Al1 Mo1 O4 [Cmmm], for T = 300 K by r2SCAN+U -> lattice thermal conductivity (a) 23 W/(m K), lattice thermal conductivity (b) 18 W/(m K), lattice thermal conductivity (c) 24 W/(m K)
Ba2 Pb1 [Pnma], valence-band holes by r2SCAN with spin–orbit coupling (remark: The undoped crystal's own electrons and holes change the coefficient by 10 μV/K or more up to 10¹⁸ per cm³ at 300 K, up to 10¹⁹ at 600 K and up to 10²⁰ at 900 K, and the second set's often at heavier doping and lower temperature too. Those values, of which some even have their sign reversed, hang on the gap, and on giving electrons and holes the same relaxation time. r2SCAN usually makes a gap too narrow. HSE06 gives these bands a gap of 0.28 eV) -> highest power factor over relaxation time (with a coefficient of at least 100 microvolt per K, 300 K) 3.8 ×10¹⁰ W/(m K² s)